Relaxed structures from a DFT study of randomly placed Ti atoms on Cu sites in Cu (Fm-3m); 2.9 per 100 lattice sites

They can include metastable forms, forms that only their symmetry keeps from distorting, and reference structures, such as a clean host or a free molecule. Many lattices were held, and may come from another functional. Learned potentials proposed many of the starting structures, and made any amorphous part.

A periodic cell (202 Cu and 6 Ti atoms), relaxed in PBEsol with the lattice free:
208
Lattice="3.5665 -8.9436 8.942 3.5723 -7.1599 -10.7379 12.5254 5.3824 -0.0008" pbc="T T T"
Cu 5.332 -7.101 -8.892
Cu 7.169 -5.315 -8.885
Cu 10.766 -5.337 -8.941
Cu 8.96 -3.547 -8.931
Cu 12.522 -3.53 -8.934
Cu 16.122 -3.547 -8.921
Cu 14.327 -1.775 -8.93
Cu 10.737 -3.564 -7.153
Cu 12.513 -1.775 -7.157
Cu 5.32 -8.969 -7.111
Cu 8.977 -8.964 -7.118
Cu 3.556 -7.158 -7.129
Cu 10.746 -7.16 -7.124
Cu 7.158 -7.135 -7.148
Cu 12.493 -5.366 -7.123
Cu 16.11 -5.383 -7.107
Cu 5.367 -5.346 -7.146
Cu 8.968 -5.349 -7.143
Cu 7.167 -3.552 -7.141
Cu 14.305 -3.564 -7.127
Cu 14.301 0.014 -7.143
Cu 8.934 -10.749 -5.367
Cu 7.149 -8.954 -5.393
Cu 5.37 -7.165 -5.376
Cu 8.94 -7.16 -5.368
Cu 3.587 -5.384 -5.405
Cu 7.16 -5.356 -5.368
Cu 14.299 -5.368 -5.364
Cu 5.378 -3.572 -5.384
Cu 8.95 -3.575 -5.372
Cu 12.501 -3.582 -5.361
Cu 7.187 -1.782 -5.397
Cu 10.725 -1.785 -5.378
Cu 14.284 -1.8 -5.372
Cu 12.48 0.012 -5.4
Cu 5.368 -10.758 -5.338
Cu 10.743 -8.953 -5.343
Cu 12.517 -7.16 -5.342
Cu 16.087 -7.164 -5.35
Cu 10.711 -5.373 -5.349
Cu 16.081 -3.578 -5.341
Cu 8.94 -12.514 -3.59
Cu 7.16 -10.743 -3.578
Cu 10.704 -10.72 -3.573
Cu 14.308 -10.735 -3.575
Cu 5.376 -8.966 -3.587
Cu 8.922 -8.945 -3.588
Cu 12.519 -8.948 -3.562
Cu 16.097 -8.936 -3.57
Cu 3.591 -7.186 -3.589
Cu 7.146 -7.17 -3.593
Cu 10.721 -7.162 -3.578
Cu 14.304 -7.154 -3.571
Cu 17.871 -7.139 -3.573
Cu 5.37 -5.382 -3.602
Cu 8.917 -5.387 -3.579
Cu 12.511 -5.367 -3.579
Cu 16.086 -5.357 -3.578
Cu 3.601 -3.601 -3.635
Cu 7.165 -3.579 -3.591
Cu 10.699 -3.608 -3.584
Cu 14.291 -3.566 -3.573
Cu 5.417 -1.786 -3.623
Cu 8.949 -1.792 -3.597
Cu 12.469 -1.819 -3.581
Cu 7.197 0.006 -3.631
Cu 10.728 0.003 -3.586
Ti 14.285 0.003 -3.584
Cu 12.463 1.824 -3.592
Cu 7.158 -16.075 -1.781
Cu 8.871 -14.229 -1.782
Cu 7.115 -12.48 -1.785
Cu 10.719 -12.533 -1.785
Cu 14.338 -12.451 -1.768
Cu 5.345 -10.719 -1.79
Cu 8.936 -10.737 -1.783
Cu 12.508 -10.726 -1.788
Cu 16.12 -10.694 -1.787
Cu 7.149 -8.951 -1.796
Cu 10.719 -8.95 -1.793
Cu 14.308 -8.937 -1.788
Cu 17.892 -8.918 -1.776
Cu 5.37 -7.162 -1.801
Cu 8.947 -7.176 -1.795
Cu 12.509 -7.151 -1.795
Cu 16.094 -7.141 -1.788
Cu 3.6 -5.379 -1.793
Cu 7.169 -5.403 -1.796
Cu 10.713 -5.371 -1.795
Cu 14.303 -5.359 -1.799
Cu 1.736 -3.607 -1.794
Cu 5.417 -3.625 -1.812
Cu 8.921 -3.587 -1.797
Cu 12.505 -3.59 -1.788
Cu 16.095 -3.564 -1.796
Ti 3.551 -1.843 -1.808
Cu 7.155 -1.776 -1.811
Cu 10.709 -1.832 -1.805
Cu 14.296 -1.81 -1.778
Cu 5.397 0.018 -1.839
Cu 8.955 -0.017 -1.802
Cu 12.457 -0.02 -1.777
Cu 10.714 1.809 -1.78
Cu 12.515 3.604 -1.806
Cu 7.119 -14.279 0.024
Cu 8.927 -12.502 0.017
Cu 7.143 -10.724 0.006
Cu 10.724 -10.727 0
Cu 14.299 -10.685 0.008
Cu 5.364 -8.937 -0.015
Cu 8.937 -8.945 -0.003
Cu 12.494 -8.927 -0.017
Cu 16.099 -8.927 0
Cu 3.574 -7.159 -0.016
Cu 7.156 -7.166 -0.004
Cu 10.721 -7.152 -0.004
Cu 14.297 -7.138 -0.015
Cu 17.872 -7.123 0.003
Cu 5.387 -5.384 0.007
Cu 8.941 -5.377 -0.005
Cu 12.501 -5.357 -0.016
Cu 16.086 -5.342 -0.012
Cu 3.562 -3.643 0.005
Cu 7.162 -3.595 -0.009
Cu 10.706 -3.574 -0.005
Cu 14.3 -3.583 0
Cu 1.735 -1.792 0.015
Cu 5.398 -1.816 -0.002
Cu 8.911 -1.796 -0.006
Cu 12.501 -1.8 -0.015
Cu 7.143 0.004 0.008
Cu 10.693 -0.029 -0.013
Cu 14.294 -0.014 -0.025
Ti 3.59 0.116 0.005
Cu 8.949 1.812 0.007
Cu 12.515 1.778 -0.023
Cu 5.424 1.882 0.024
Cu 10.764 3.63 -0.008
Cu 7.139 -12.502 1.794
Cu 5.355 -10.71 1.77
Cu 8.937 -10.719 1.792
Cu 12.529 -10.718 1.773
Cu 7.151 -8.94 1.79
Cu 10.733 -8.937 1.784
Cu 14.286 -8.917 1.762
Cu 5.354 -7.158 1.772
Cu 8.954 -7.164 1.789
Cu 12.511 -7.137 1.774
Cu 16.087 -7.13 1.76
Cu 3.559 -5.386 1.796
Cu 7.182 -5.389 1.784
Cu 10.725 -5.353 1.778
Cu 14.288 -5.35 1.766
Cu 1.723 -3.644 1.801
Cu 5.396 -3.645 1.802
Cu 8.927 -3.575 1.782
Cu 12.503 -3.559 1.769
Cu 16.1 -3.562 1.77
Ti 3.566 -1.838 1.812
Cu 7.134 -1.817 1.81
Cu 10.701 -1.78 1.776
Cu 14.317 -1.797 1.767
Cu 12.515 -0.061 1.783
Cu 5.421 0.034 1.84
Cu 8.906 -0.022 1.805
Ti 10.759 1.79 1.813
Cu 12.532 -8.926 3.55
Cu 7.135 -7.142 3.547
Cu 14.31 -7.129 3.541
Cu 17.858 -7.118 3.535
Cu 12.521 -5.335 3.55
Cu 16.06 -5.338 3.535
Cu 14.297 -3.55 3.548
Cu 7.143 -10.719 3.586
Cu 5.352 -8.94 3.566
Cu 8.941 -8.935 3.57
Cu 3.567 -7.158 3.57
Cu 10.741 -7.133 3.572
Cu 5.364 -5.381 3.576
Cu 8.95 -5.348 3.56
Cu 3.563 -3.637 3.615
Cu 7.158 -3.583 3.581
Cu 10.726 -3.541 3.551
Cu 8.933 -1.791 3.593
Cu 12.515 -1.786 3.578
Cu 10.723 -0.031 3.615
Cu 14.296 -0.013 3.585
Cu 5.301 -10.748 5.314
Cu 5.351 -7.142 5.347
Cu 8.928 -7.127 5.306
Cu 12.564 -7.121 5.32
Cu 7.152 -5.343 5.336
Cu 10.744 -5.305 5.319
Cu 14.294 -5.314 5.347
Cu 16.074 -3.551 5.337
Cu 7.139 -8.921 5.352
Cu 3.566 -5.391 5.383
Cu 8.937 -3.563 5.365
Cu 12.522 -3.54 5.356
Cu 10.724 -1.796 5.396
Cu 14.307 -1.768 5.36
Cu 5.311 -8.904 7.113
Cu 7.159 -7.107 7.097
Ti 10.749 -7.096 7.111
Cu 8.918 -5.311 7.142
Cu 12.566 -5.296 7.146
Cu 14.341 -3.516 7.146
Cu 3.561 -7.123 7.163

A periodic cell (202 Cu and 6 Ti atoms), relaxed in PBEsol with the lattice free:
208
Lattice="3.564 -7.1618 -10.7303 -10.726 3.5617 -7.1522 7.1578 10.7352 -3.5617" pbc="T T T"
Cu 0.001 7.121 -21.43
Cu -3.568 1.76 -19.648
Cu -1.81 3.565 -19.637
Cu -0.015 5.343 -19.636
Cu -5.392 -1.803 -17.859
Cu -3.591 -0.03 -17.854
Cu -3.588 3.555 -17.867
Cu -0.031 3.56 -17.85
Cu -1.807 5.352 -17.864
Cu -0.019 7.137 -17.861
Cu -1.827 1.757 -17.843
Cu 1.757 5.349 -17.829
Cu -5.396 -3.604 -16.068
Cu -7.17 -1.811 -16.092
Cu -3.602 -1.812 -16.06
Cu -5.383 -0.024 -16.084
Cu -3.605 1.77 -16.074
Cu -0.014 1.772 -16.082
Cu 3.587 1.77 -16.084
Cu -1.809 3.552 -16.089
Cu 1.786 3.558 -16.09
Cu 5.371 3.56 -16.086
Cu -0.033 5.346 -16.081
Cu -3.593 5.355 -16.099
Cu 3.587 5.351 -16.092
Cu -1.823 7.142 -16.098
Cu 1.775 7.136 -16.077
Cu -0.026 8.927 -16.09
Cu -1.837 -0.021 -16.049
Cu 1.779 8.927 -14.356
Cu -3.598 -3.612 -14.305
Cu 0.014 -3.588 -14.289
Cu -5.391 -1.812 -14.3
Cu -1.786 -1.786 -14.281
Cu 1.794 -1.783 -14.288
Cu -7.189 -0.02 -14.329
Cu -3.603 -0.007 -14.28
Cu 0.022 0.006 -14.317
Cu 3.584 -0.01 -14.299
Cu -5.391 1.781 -14.318
Cu -1.795 1.781 -14.313
Cu 1.8 1.783 -14.312
Cu 5.37 1.774 -14.299
Cu -3.602 3.574 -14.328
Cu -0.001 3.56 -14.316
Cu 3.589 3.56 -14.314
Cu 7.143 3.579 -14.295
Cu -1.816 5.326 -14.317
Cu 1.793 5.334 -14.335
Cu 5.365 5.359 -14.304
Cu -3.588 7.133 -14.307
Cu -0.048 7.124 -14.327
Cu 3.617 7.152 -14.341
Cu -1.806 8.932 -14.29
Cu -3.567 -1.822 -12.564
Cu -5.404 -0.009 -12.557
Cu -3.63 8.931 -12.559
Cu -0.005 8.96 -12.554
Cu -0.012 -5.388 -12.508
Cu -1.764 -3.59 -12.546
Cu 1.789 -3.582 -12.506
Cu 0.014 -1.788 -12.522
Cu 3.577 -1.773 -12.492
Cu -1.755 0.014 -12.544
Cu 1.788 0.007 -12.521
Cu 5.367 -0.007 -12.507
Cu -7.156 1.761 -12.533
Cu -3.594 1.809 -12.548
Cu 0.017 1.8 -12.531
Cu 3.58 1.785 -12.519
Cu 7.15 1.783 -12.507
Cu -5.391 3.564 -12.524
Cu -1.804 3.551 -12.542
Cu 1.801 3.581 -12.528
Cu 5.378 3.556 -12.521
Cu 8.93 3.574 -12.499
Cu -3.603 5.337 -12.528
Cu -0.017 5.321 -12.531
Cu 3.612 5.333 -12.525
Cu 7.149 5.362 -12.513
Cu -5.387 7.137 -12.537
Cu -1.803 7.104 -12.533
Ti 1.807 7.146 -12.536
Cu 5.366 7.141 -12.516
Cu -1.812 10.764 -12.539
Cu -7.16 -0.007 -10.751
Cu -8.958 1.781 -10.762
Cu -1.799 5.342 -10.751
Ti -1.823 8.943 -10.758
Cu 1.791 -5.386 -10.731
Cu 0.007 -3.607 -10.75
Cu 3.56 -3.576 -10.729
Cu -1.751 -1.812 -10.745
Cu 1.778 -1.785 -10.733
Cu 5.355 -1.795 -10.722
Ti -3.57 0.004 -10.75
Cu -0.004 0.008 -10.739
Cu 3.567 0.007 -10.729
Cu -5.405 1.801 -10.736
Cu -1.749 1.829 -10.742
Cu 1.787 1.792 -10.735
Cu 5.369 1.781 -10.737
Cu -7.184 3.568 -10.725
Cu -3.589 3.566 -10.74
Cu 0.021 3.59 -10.733
Cu 3.592 3.563 -10.734
Cu 7.135 3.583 -10.731
Cu -5.402 5.341 -10.743
Cu 1.816 5.334 -10.719
Cu 5.366 5.364 -10.722
Cu 8.928 5.362 -10.721
Cu -3.631 7.1 -10.739
Cu 0.003 7.139 -10.726
Cu 3.601 7.149 -10.696
Cu 7.157 7.147 -10.725
Cu -5.352 8.928 -10.716
Cu 1.783 8.969 -10.698
Cu 0.002 10.735 -10.697
Cu -3.626 10.755 -10.705
Cu -1.787 12.487 -10.691
Cu 1.77 -3.586 -8.958
Cu 0.001 -1.813 -8.966
Cu 3.56 -1.795 -8.952
Cu -5.383 -0.031 -8.952
Cu 1.782 -0.001 -8.955
Cu 5.349 -0.005 -8.951
Cu -7.193 1.77 -8.953
Cu -3.566 1.824 -8.955
Cu 3.598 1.78 -8.961
Cu -5.406 3.575 -8.956
Cu -3.542 -1.795 -8.936
Cu -1.743 0.016 -8.935
Cu 0.011 1.807 -8.932
Cu 1.822 3.545 -8.938
Cu -8.943 3.552 -8.923
Cu -1.78 3.606 -8.94
Cu 5.361 3.575 -8.942
Cu -3.629 5.3 -8.919
Cu 0.05 5.33 -8.939
Cu -7.148 5.352 -8.902
Cu 3.574 5.359 -8.944
Cu 7.144 5.371 -8.933
Cu -5.363 7.119 -8.912
Ti -1.822 7.082 -8.856
Cu 1.783 7.142 -8.945
Cu 5.381 7.163 -8.927
Cu -3.629 8.933 -8.886
Cu 0.024 8.946 -8.891
Cu 3.571 8.923 -8.931
Cu -1.808 10.717 -8.886
Cu 1.82 10.727 -8.881
Cu -0.028 12.501 -8.883
Cu -1.768 -1.811 -7.165
Cu 1.778 -1.797 -7.17
Cu -3.548 -0.027 -7.166
Cu 0.017 -0.023 -7.17
Cu 3.566 -0.007 -7.168
Cu -1.807 1.796 -7.17
Cu 1.822 1.782 -7.175
Cu 5.345 1.783 -7.159
Cu 0.021 3.589 -7.156
Cu 3.58 3.575 -7.158
Cu 5.341 5.37 -7.18
Cu 3.582 7.153 -7.151
Cu 7.145 7.166 -7.152
Ti -5.346 1.801 -7.129
Cu -7.196 3.572 -7.121
Cu -3.556 3.608 -7.116
Cu -5.386 5.324 -7.108
Cu -1.755 5.324 -7.078
Cu 1.818 5.358 -7.142
Cu -3.634 7.117 -7.076
Cu 0.068 7.134 -7.1
Cu -1.793 8.944 -7.119
Cu 1.822 8.922 -7.11
Cu 5.366 8.941 -7.142
Cu 0.014 10.721 -7.122
Cu 3.598 10.718 -7.124
Cu 1.773 -3.578 -5.374
Cu -0.009 -1.783 -5.38
Cu -1.804 -0.032 -5.365
Cu 1.815 -0.02 -5.371
Ti 0.017 1.789 -5.353
Cu 3.558 1.786 -5.365
Cu 3.609 5.381 -5.351
Cu -1.762 7.145 -5.373
Cu 5.364 7.169 -5.359
Cu -3.519 1.787 -5.325
Cu -5.363 3.587 -5.303
Cu -1.787 3.584 -5.314
Cu 1.833 3.603 -5.348
Cu 0.034 5.345 -5.329
Cu -3.583 5.371 -5.316
Cu 1.833 7.134 -5.32
Cu 3.596 8.939 -5.342
Cu 7.148 8.944 -5.337
Cu 5.374 10.724 -5.334
Cu 0.007 -0.03 -3.55
Cu -5.345 1.778 -3.571
Cu 3.593 3.581 -3.555
Cu -1.777 1.773 -3.515
Cu 1.814 1.799 -3.534
Cu 0.023 3.604 -3.523
Cu 1.818 5.365 -3.544
Cu 3.603 7.154 -3.547
Cu 5.35 8.966 -3.55
Cu 0.019 1.781 -1.774
Cu 1.803 3.58 -1.758

A periodic cell (202 Cu and 6 Ti atoms), relaxed in PBEsol with the lattice free:
208
Lattice="-0.0025 7.1146 10.6789 0.0009 -10.6759 7.1219 14.4459 -0.0023 -0.0017" pbc="T T T"
Cu 0.007 -1.785 1.738
Ti 3.661 -1.772 1.74
Cu 7.202 -1.772 1.784
Cu 10.801 -1.785 1.759
Cu 1.786 0.048 1.755
Cu 5.469 0.046 1.772
Cu 9.02 0.001 1.778
Cu 12.628 0.027 1.755
Cu 1.825 -5.349 3.571
Cu 5.461 -5.338 3.559
Cu 12.587 -5.312 3.587
Cu 3.639 -3.606 3.584
Cu 7.239 -3.555 3.564
Cu 10.796 -3.576 3.566
Cu 14.433 -3.635 3.582
Ti 1.752 -1.782 3.606
Cu 5.44 -1.782 3.591
Cu 9.039 -1.781 3.564
Ti 12.658 -1.79 3.564
Cu 3.633 0.041 3.591
Cu 7.242 -0.009 3.566
Cu 10.802 0.016 3.564
Cu 14.424 0.07 3.579
Cu 1.817 1.79 3.569
Cu 5.459 1.776 3.567
Cu 9.012 1.792 3.576
Cu 12.591 1.768 3.572
Cu 5.438 -7.107 5.343
Cu 12.62 -7.114 5.324
Cu 7.238 -5.342 5.337
Cu 10.804 -5.343 5.349
Cu 5.433 -3.569 5.347
Cu 5.429 0.009 5.339
Cu 9.026 0 5.346
Cu 7.229 1.779 5.347
Cu 5.424 3.545 5.346
Cu 12.624 3.558 5.349
Cu 1.824 -7.069 5.387
Cu 9.011 -7.122 5.353
Cu 3.633 -5.353 5.369
Cu 14.435 -5.353 5.377
Cu 1.804 -3.619 5.401
Cu 9.018 -3.563 5.351
Cu 12.618 -3.583 5.395
Cu 3.639 -1.788 5.357
Cu 7.241 -1.781 5.355
Cu 10.806 -1.783 5.374
Cu 14.42 -1.785 5.423
Cu 12.619 0.028 5.392
Cu 1.797 0.056 5.389
Cu 3.62 1.79 5.365
Cu 10.824 1.787 5.353
Cu 14.428 1.793 5.369
Cu 1.803 3.529 5.371
Cu 1.809 -8.905 7.072
Cu 5.462 -8.888 7.122
Cu 9.027 -8.897 7.119
Cu 12.606 -8.885 7.114
Cu 3.639 -7.131 7.137
Cu 7.224 -7.118 7.129
Cu 10.82 -7.122 7.119
Cu 14.43 -7.128 7.122
Cu 12.606 -5.374 7.119
Cu 5.449 -5.343 7.114
Cu 9.021 -5.346 7.126
Cu 3.632 -3.569 7.12
Cu 7.222 -3.565 7.123
Cu 10.817 -3.573 7.133
Cu 14.431 -3.578 7.139
Cu 1.828 -1.77 7.104
Cu 5.44 -1.782 7.126
Cu 9.015 -1.786 7.138
Cu 12.607 -1.778 7.144
Cu 3.628 -0.004 7.102
Cu 7.217 -0.003 7.107
Cu 10.817 0.005 7.134
Cu 14.439 0.014 7.146
Cu 5.427 1.776 7.121
Cu 9.026 1.778 7.119
Cu 12.627 1.799 7.148
Cu 3.62 3.563 7.138
Cu 7.235 3.556 7.114
Cu 10.824 3.559 7.122
Cu 14.433 3.565 7.135
Cu 1.814 -5.35 7.185
Cu 1.806 1.797 7.165
Cu 3.629 -8.918 8.89
Cu 7.261 -8.876 8.913
Cu 10.814 -8.894 8.906
Cu 14.421 -8.888 8.882
Cu 1.807 -7.184 8.876
Cu 5.431 -7.133 8.905
Cu 9.039 -7.11 8.906
Cu 12.617 -7.133 8.902
Cu 3.65 -5.352 8.873
Cu 14.412 -5.354 8.87
Cu 7.224 -5.347 8.908
Cu 10.831 -5.341 8.906
Cu 5.428 -3.563 8.899
Cu 9.018 -3.571 8.901
Cu 12.627 -3.582 8.88
Cu 1.813 -3.524 8.88
Cu 0.002 -1.783 8.882
Cu 3.63 -1.781 8.895
Cu 7.228 -1.788 8.904
Cu 10.808 -1.793 8.897
Cu 1.83 -0.018 8.88
Cu 5.425 -0.005 8.89
Cu 9.002 -0.004 8.878
Cu 12.627 -0.004 8.9
Cu -0.001 1.789 8.894
Cu 3.619 1.755 8.872
Cu 7.227 1.774 8.888
Cu 10.821 1.786 8.893
Cu 5.435 3.548 8.882
Cu 1.807 3.583 8.896
Cu 9.025 3.561 8.888
Cu 12.627 3.585 8.895
Cu 3.63 5.338 8.908
Cu 7.249 5.338 8.868
Cu 10.811 5.339 8.903
Cu 14.419 5.334 8.894
Cu 12.607 -1.798 10.624
Cu 0.019 -0.006 10.629
Cu 10.789 0 10.638
Cu 1.811 1.779 10.634
Cu 12.631 1.788 10.627
Cu 3.632 3.516 10.624
Cu 5.472 5.335 10.631
Cu 3.65 -7.157 10.683
Cu 14.409 -7.163 10.679
Cu 7.225 -7.105 10.687
Cu 10.822 -7.114 10.683
Ti 1.805 -5.371 10.651
Cu 5.408 -5.338 10.683
Cu 9.024 -5.335 10.683
Cu 12.647 -5.347 10.678
Cu 7.217 -3.565 10.682
Cu 10.828 -3.575 10.673
Cu 14.425 -3.551 10.664
Cu 3.639 -3.54 10.673
Cu 1.814 -1.791 10.686
Cu 5.447 -1.769 10.672
Cu 9.02 -1.792 10.678
Cu 3.619 0.002 10.665
Cu 7.235 -0.002 10.67
Cu 5.433 1.765 10.66
Cu 9.018 1.783 10.664
Cu 7.234 3.549 10.66
Cu -0.002 3.553 10.657
Cu 10.815 3.558 10.665
Cu 1.796 5.325 10.667
Cu 9.002 5.334 10.671
Cu 12.618 5.328 10.69
Cu -0.002 -1.798 12.426
Cu 3.638 -1.763 12.436
Cu 10.811 -1.823 12.45
Cu 1.797 0.039 12.424
Cu 5.432 0.009 12.447
Ti 12.623 -0.006 12.447
Cu 0.006 1.792 12.442
Cu 3.623 1.787 12.439
Cu 7.251 1.753 12.447
Cu 10.79 1.801 12.443
Cu 1.813 3.521 12.435
Cu 5.468 3.513 12.444
Cu 12.625 3.512 12.426
Cu 9.03 -7.111 12.462
Cu 3.641 -5.354 12.487
Cu 7.211 -5.344 12.458
Cu 10.837 -5.331 12.453
Cu 14.42 -5.347 12.481
Cu 1.83 -3.568 12.465
Cu 5.421 -3.558 12.459
Cu 9.008 -3.579 12.455
Cu 12.637 -3.547 12.45
Cu 7.222 -1.782 12.456
Cu 9.045 -0.019 12.45
Cu 8.994 3.573 12.451
Cu 5.449 -5.35 14.249
Cu 1.807 -5.329 14.232
Cu 9.037 -5.333 14.224
Cu 12.598 -5.337 14.245
Cu 7.223 -3.556 14.23
Cu 10.83 -3.562 14.241
Cu 14.42 -3.588 14.25
Cu 5.412 -1.777 14.231
Cu 9.023 -1.794 14.231
Cu 3.65 0.04 14.227
Cu 7.227 -0.016 14.234
Cu 9.005 1.765 14.233
Cu 3.644 -3.575 14.253
Cu 12.642 -1.811 14.264
Ti 1.805 -1.745 14.264
Cu 10.793 -0.012 14.259
Cu 14.433 0.039 14.266
Cu 1.808 -3.592 16.031
Cu 5.442 -3.553 16.008
Cu 9.025 -3.559 16.013
Cu 12.627 -3.578 16.042
Cu 7.229 -1.775 16.006
Cu 10.822 -1.787 16.02
Cu 3.654 -1.746 16.026
Cu 14.414 -1.78 16.053
Cu 7.239 -3.554 17.79
Cu 10.821 -3.562 17.795
Cu 14.433 -3.557 17.792
Cu 3.633 -3.52 17.753
